Computed values

r²SCAN + spin-orbit coupling run on Bi2MnTiO6 [Pm] finished: magnetic anisotropy constant = 0.46 MJ/m³, magnetic anisotropy energy = 0.42 meV per magnetic atom